{"compound": "monoclinic ordered W₀.₂₅Mo₀.₇₅Se₀.₂₅Te₁.₇₅", "space_group": "Pm, No. 6", "system": "freestanding sheet, 1-layer-thick film", "method": "PBE+D3(BJ)", "ΔHf [eV atom⁻¹]": -0.18}
{"compound": "(010)-oriented orthorhombic TaGeSi surface", "space_group": "Fdd2, No. 43", "system": "10.9 Å thick layer", "method": "PBE", "DOS near EF (about ±0.2 eV) [states/eV per atom]": 0.613}
{"compound": "tetragonal Ti₂SnNbSr₄O₁₂", "space_group": "I4/mmm, No. 139", "method": "PBE", "remark": "doubtful: the cell and its end members may not have kept one structure", "excess enthalpy over a mechanical mixture of P4/mmm Sr₂NbTiO₆ and P4/mmm Sr₂SnTiO₆ [meV atom⁻¹]": 7.648}
{"compound": "ordered BiSbSe₀.₅TeS₁.₅", "system": "Si substitutional on Sb (Si(Sb)) (3-fold site) in a sheet, 25% Si doping", "method": "r2SCAN", "net spin magnetisation per cell [μB]": 1, "largest local magnetic moment (spin contribution) [μB]": 0.176}